vdW-DF-cx run on TiWRu₃Co₂Ni in I2₁2₁2₁, no. 24 finished: DOS within ~0.4 eV of E_F = 1.011 states/eV per atom
r2SCAN-L run on Ba₆InAu in I4/mmm, no. 139 (remark: doubtful: it includes the strain energy of another functional's geometry) finished: formation energy from the elements = -0.31 eV/atom
r2SCAN-L run on FeRhPdMn in I4̄m2, no. 119, at 3 GPa finished: DOS within ~0.2 eV of E_F = 0.628 states/eV per atom, mean Fermi speed = 3.537 10⁵ m/s, spin polarisation in the vicinity of the Fermi level = 26.70 %, largest single-site spin moment (m_max) = 3.546 μ_B
mBEEF run on NbPt in P2/m, no. 10 finished: DOS within ~0.2 eV of E_F = 0.500 states/eV per atom
PET-MAD-S 1.6 (machine-learned potential) run on TiPt₂Al in P4/mmm, no. 123 finished: lowest optical phonon frequency at Γ (imaginary shown as negative) = 73.60 1/cm
MACE-MPA-0 (machine-learned potential) run on Ca₂MgPt₄Al₃ in P4̄m2, no. 115 finished: stiffness matrix element C44 = 28.97 GPa, Poisson's ratio (Voigt–Reuss–Hill average) = 0.377, polycrystalline longitudinal sound velocity = 3.732 km s⁻¹, transverse sound velocity v_t of the polycrystalline aggregate = 1.660 km s⁻¹, Debye temperature (elastic) = 207.3 K
DFT-PBEsol run on CuCo₂CrO₄ in C2/m, no. 12, (001) biaxial strain, ε_∥ = +2.4%, ε_⊥ = 0 finished: mean nearest-neighbor separation = 1.921 Å, shortest bond length from Cu to its first coordination sphere = 1.925 Å, maximum distance from Cu to its first-shell neighbors = 1.925 Å
DFT-PBEsol run on NbRuIr₂ in P4/mmm, no. 123 finished: DOS within ~0.2 eV of E_F = 0.661 states/eV per atom, mean Fermi speed = 5.274 10⁵ m/s, Poisson's ratio (Voigt–Reuss–Hill average) = 0.258, polycrystalline longitudinal sound velocity = 5.967 km s⁻¹, transverse sound velocity v_t of the polycrystalline aggregate = 3.410 km s⁻¹, Debye temperature (elastic) = 462.7 K
hybrid DFT (HSE06) run on Sc₃TiSn₂N₂ in P3m1, no. 156, biaxial ε_∥ = +1.6%, (0001) plane finished: average volume per atom = 16.5 Å³/atom
PET-MAD-S 1.6 (machine-learned potential) run on ordered Sn₀.₅Ge₁.₅Pb₃ in I4̄m2, no. 119, biaxial ε_∥ = +3%, (001) plane finished: average volume per atom = 36.0 Å³/atom
hybrid DFT (HSE06) run on BaSr2AlO4F in I4/mcm, -0.8% biaxial strain in the (110) plane (remark: doubtful) finished: m_e* = 1.09 m_0
DFT (r2SCAN) run on CdO in Fm3̄m, no. 225 finished: Voigt–Reuss–Hill shear modulus = 53.90 GPa, Young's modulus (Voigt–Reuss–Hill average) = 144.4 GPa, stiffness matrix element C11 = 226.5 GPa, stiffness matrix element C12 = 111.7 GPa, stiffness matrix element C44 = 51.68 GPa, Poisson's ratio (Voigt–Reuss–Hill average) = 0.340